Si(001)-(2×1):H surface, apart from the reacting sites, reaction SiH3CH3(g) → SiH2CH3* + H* (dissociative adsorption) at the two atoms of one dimer (bare Si and bare Si), lateral cell area of 2.36 nm² by HSE06-D3(BJ)//r2SCAN+rVV10 (remark: not checked against measurements) -> reactant adsorption energy (negative if bound) -0.59 eV, E(product) − E(separated reactants) -2.53 eV
α-cristobalite SiO2(101) surface with 4.9 single silanol groups/nm², reaction O-H* + TiBr4 → O-TiBr3* + HBr (first ligand exchange), lateral cell size 1.63 nm² by HSE06-D3(BJ)//r2SCAN+rVV10 with a ωB97M-V cluster correction (remark: not checked against measurements) -> E_ads before reaction (negative = bound) -0.83 eV, reaction energy with reactants and products at infinite separation -0.52 eV, relative energy of the adsorbed product state before desorption (separated reactants = 0) -0.91 eV, gaseous product desorption energy 0.39 eV